{"compound": "amorphous HfO2 with 6.7 OH per nm²", "system": "reaction O-[C5H13O2Si]* + Hf(NMe2)4 → O-Hf(NMe2)3* + [C5H13O2Si]NMe2* (Hf(NMe2)4 = tetrakis(dimethylamido)hafnium) at a full inhibitor layer of trimethoxy(propyl)silane (bound by Si(nPr)(OMe)3 + H* → SiC5H13O2* + CH4O; 2.5 per nm²), less one molecule per cell,, 1.19 nm² cell, gas at 10 Pa", "method": "transition-state theory on rev-vdW-DF2//r2SCAN+rVV10", "remark": "not checked against measurements; a by-product's leaving isn't counted; from a constrained structure, not a true saddle; one patch of a glass that a learned potential made; other bonds change too; the product can fall back, so it assumes a further step that takes 1 s; the true top may be higher; with estimated vibrations", "log10(r_net / s⁻¹) per site at 150 °C, competing reactions neglected": -22.4, "log10(r_net / s⁻¹) per site at 250 °C, competing reactions neglected": -22.1, "log10(r_net / s⁻¹) per site at 350 °C, competing reactions neglected": -21.9}
{"compound": "amorphous SiO2 with 4.1 OH/nm²", "system": "reaction [C2H3O2]* + Ti(NMe2)4 → NMe2* + [C2H3O2]Ti(NMe2)3 (Ti(NMe2)4 = tetrakis(dimethylamido)titanium) at a full inhibitor layer of acetic acid (bound by AcOH + OH* → C2H3O2* + H2O; 3.4 per nm²), A = 1.45 nm², P = 10 Pa", "method": "transition-state theory on rev-vdW-DF2//r2SCAN+rVV10", "remark": "not checked against measurements; from a constrained structure, not a true saddle; one patch of a glass that a learned potential made; the separated products may be too high; the slab has a lower form; with estimated vibrations", "log10(r_net / s⁻¹) per site at 150 °C, competing reactions neglected": -9.8, "log10(r_net / s⁻¹) per site at 250 °C, competing reactions neglected": -9.2, "log10(r_net / s⁻¹) per site at 350 °C, competing reactions neglected": -8.7}